First-principles data

compound	system	functional	remark	result
H-covered Si0.75Ge0.25(001)-2×1, strained to the lattice of Si (−1.0%)	reaction Si2H6(g) + H* → SiH3* + SiH4(g) (exchange with a surface group; the molecule's Si atom gives one of its own H atoms to the leaving group, and takes the surface's) at a surface Si atom, 2.36 nm² cell	RPBE//r²SCAN+rVV10	not checked against measurements; one random arrangement of the alloy	activation barrier (from the adsorbed state) 1.54 eV; transition-state energy (relative to the separated reactants) 1.93 eV; reverse barrier (from the adsorbed products) 1.91 eV; overall barrier (largest rise from any state to a later one, desorption included) 1.93 eV
beta-Si$_{3}$N$_{4}$	P$_{N}$, N Wyckoff site 6h, neutral charge state, P displaced from the site on relaxation, defect density 1 × 10²⁰ cm⁻³	PBEsol (partly with r²SCAN force constants) + T-matrix and Boltzmann transport	the same calculation in r2SCAN missed its lab check; this method makes the pure crystal's conductivity far too high	mean phonon-defect scattering rate (2 THz) 0.63 ns⁻¹; mean phonon-defect scattering rate (3 THz) 8.6 ns⁻¹; mean phonon-defect scattering rate (4 THz) 39 ns⁻¹; mean phonon-defect scattering rate (6 THz) 140 ns⁻¹; mean phonon-defect scattering rate (8 THz) 110 ns⁻¹; mean phonon-defect scattering rate (12 THz) 99 ns⁻¹
the gas-phase dissociative ionization e⁻ + SnF2Cl2 → SnFCl2⁺ + F + 2 e⁻	-	r²SCAN-D4//ωB97X-D3(BJ)	not checked against measurements	thermochemical threshold energy at 0 K 13.67 eV
one N atom replacing one O atom in amorphous In-Ga-Zn oxide (In:Ga:Zn atomic ratio 5:1:3)	site: O, original bond lengths: O–Zn 1.91 and 1.98 Å, O–In 2.16 and 2.23 Å	HSE06	a learned potential made the glass; not checked against measurements, and a related check on crystals missed; the RPA puts such levels lower in energy; one site in one model	transition level below conduction band (+1/-1) 0.83 eV
adsorbed Sb cluster of size n = 4 on an isolated MoS$_{2}$ monolayer with a 1/16 fraction of S vacancies in its top S plane	most favorable lying-down configuration	r²SCAN+rVV10	the flat form isn't level	shortest Sb-Sb distance within the cluster 2.77 Å; shortest distance to a surface S atom 3.22 Å; net Bader charge on the cluster 0.31 e; net Hirshfeld spin moment on the cluster 0.0 μB; adhesion energy against the free cluster frozen in this shape (positive if bound) 0.83 eV
reaction Rh(CH2CHCH2)3(g) + 51/2 H2O2(g) → Rh(s) + 9 CO2(g) + 33 H2O(g)	-	ωB97M(2) with measured sublimation enthalpies	the same calculation in ωB97M-V missed its lab check	reaction enthalpy at 298 K -86.01 eV
InGaZnO$_{4}$ (amorphous)	In atom (neighbours O at 2.03, 2.10, 2.13, 2.13 and 2.30 Å; nearest metal Ga at 2.89 Å; 2.46 Å from the defect) at interstitial H (charge +1; as a hydroxyl; nearest metals In at 2.5 Å, Ga at 2.5 Å, Zn at 2.5 Å, In at 2.5 Å and In at 3.0 Å)	r²SCAN	not checked against measurements; a learned potential made the glass; without the cell's charged background, about 0.2 eV higher per unit of positive charge; with the core hole its sign may differ	initial-state In 1s binding-energy shift (relative to its element's mean in the defect-free film) 0.21 eV; initial-state In 1s binding-energy shift (relative to the same atom without the defect) 0.62 eV
Pd atom dissolved interstitially in amorphous Ru$_{50}$Ta$_{50}$	atom relaxed after insertion at the largest voids, unweighted mean over sites	r²SCAN	not checked against measurements; a learned potential made the glass; other atoms move most in some hops	solution energy at the easiest hop's saddle (against bulk Pd) 1.21 eV